Calculated properties

r2SCAN on HSE06 geometries gives Mg on Si's site next to interstitial C in 4H-SiC (P63mc) (4H polytype, charge -1, spin 1/2, on the quasi-cubic site of Si, about Cs symmetry, nucleus: C with 4 Si at 1.88 to 1.91 Å, 2.7 Å from the atom with the most spin, mean of 2 alike) (remark: in a test radical the isotropic part was over 25% off the all-electron value) a carbon-13 contact hyperfine coupling of 56.1 MHz and a dipolar ¹³C hyperfine coupling constant T (A∥ = a$_{iso}$ + 2T) of 4.65 MHz.

r2SCAN on HSE06 geometries predicts that substitutional O neighboring substitutional Mg ($\mathrm{O_{C}}$–$\mathrm{Mg_{C}}$) in carbon (Fd$\bar{3}$m) (charge +2, spin 1, about C3v symmetry, nucleus: C with 4 C at 1.48 to 1.55 Å, 1.48 Å from the atom with the most spin, mean of 3 alike) (remark: in a test radical the isotropic part was over 25% off the all-electron value) has a carbon-13 contact hyperfine coupling of -6.88 MHz and a dipolar ¹³C hyperfine coupling constant T (A∥ = a$_{iso}$ + 2T) of 1.11 MHz.